1. Zr2Cr2CN3 (space group Imm2, No. 44), spins alternating (001) planes: r2SCAN meta-GGA (remark: doubtful: it includes the strain energy of another functional's geometry) energy relative to the FM-initialized state -54.24 meV per Cr atom